Crystal; System; Functional; Result
[Ge(C2O4)(OH)3(H2O)]⁻(aq); "distorted octahedral, singlet, ligand bound by 2 carboxyl O; ligand, in any protonation state: oxalate"; ωB97M-V/SMD//B3LYP-D4 with no outer waters; "intrinsic atomic orbital charge on Ge 1.70 e; intrinsic atomic orbital charge on the oxalate ligand -1.33 e; intrinsic atomic orbital charge on the water ligand 0.15 e; mean intrinsic atomic orbital charge per hydroxide ligand -0.51 e; intrinsic atomic orbital charge on the most positive H 0.429 e"
[GeCl3(OH)] (solvent: water); singlet with a tetrahedral ligand arrangement; ωB97M-V/SMD//B3LYP-D4 with no outer waters; "intrinsic atomic orbital charge on Ge 1.27 e; mean intrinsic atomic orbital charge per Cl ligand -0.29 e; intrinsic atomic orbital charge on the hydroxide ligand -0.40 e; intrinsic atomic orbital charge on the most positive H 0.433 e"
aqueous [Ge(C2H4NO2)(OH)5]²⁻; "octahedral, singlet, ligand bound by 1 amine N; ligand, in any protonation state: glycinate"; ωB97M-V/SMD//B3LYP-D4 with no outer waters; "intrinsic atomic orbital charge on Ge 1.64 e; intrinsic atomic orbital charge on the glycinate ligand -0.70 e; mean intrinsic atomic orbital charge per hydroxide ligand -0.59 e; intrinsic atomic orbital charge on the most positive H 0.377 e"
aqueous [Ge(OH)4]; tetrahedral, singlet; ωB97M-V/SMD//B3LYP-D4 with no outer waters; "intrinsic atomic orbital charge on Ge 1.80 e; mean intrinsic atomic orbital charge per hydroxide ligand -0.45 e; intrinsic atomic orbital charge on the most positive H 0.421 e"